Simulation summary

According to r2SCAN, a (10-10) film of hafnium rhodium arsenide HfRhAs (thickness t ≈ 11 Å (ordered-cell indices)) has a calculated bandgap of 0.00 eV.